NbRu2Ni intermetallic [P4/mmm]
functional: HSE03
remark: without LO-TO splitting
top zone-centre optical mode: 245 1/cm

magnesium zinc cadmium sulfide (Mg4ZnCdS6) [C2/m]
functional: HSE06
calculated lowest direct bandgap: 2.662 eV

Si3Sb4 [P63/m]
functional: r2SCAN
formation energy: 0.42 eV/atom

SrNbNO2 [P4mm]
functional: r2SCAN
G_Hill: 53.46 GPa
polycrystalline Young's modulus (Hill): 134.5 GPa
elastic modulus C11: 289.6 GPa
elastic modulus C12: 93.54 GPa
elastic modulus C13: 88.27 GPa

ZrTi3Ag2Cu2 [I4mm]
functional: PET-OMat-S (machine-learned potential)
transverse sound velocity vt of the polycrystalline aggregate: 2.490 km/s
θD from elastic constants: 325.6 K

Ca2BrF3 [Pn-3m]
functional: r²SCAN+D3(BJ)-ATM
atomic volume: 18.3 Å³/atom

Ti3Zn2Al [P4/mmm]
functional: LAK
formation energy: -0.26 eV/atom

A15 Mo3Ga [Pm-3n]
functional: PET-OMAD-S (machine-learned potential)
G_Hill: 122.3 GPa
polycrystalline Young's modulus (Hill): 311.8 GPa
elastic modulus C11: 444.1 GPa
elastic modulus C12: 124.2 GPa
elastic modulus C44: 102.1 GPa
maximum zone-centre vibrational frequency of the computational cell: 265.1 1/cm

Sc2TeS [R3m]
functional: r2SCAN
remark: doubtful: the average over energy may be far from the value at the Fermi level itself, and can even change the other way
average DOS within approximately ±0.2 eV of the Fermi level: 0.224 states/eV per atom

NaSbO2 [C2/c]
functional: vdW-DF2
formation energy: -1.73 eV/atom

TaMoSi4C6 [P3m1]
functional: MACE-MPA-0 (machine-learned potential)
G_Hill: 99.28 GPa
polycrystalline Young's modulus (Hill): 252.9 GPa
elastic modulus C11: 336.7 GPa
elastic modulus C12: 107.8 GPa
elastic modulus C13: 108.8 GPa
elastic modulus C33: 350.9 GPa

zirconium titanium oxide (Zr3TiO8) [P-43m]
functional: HSEsol
calculated lowest direct bandgap: 5.098 eV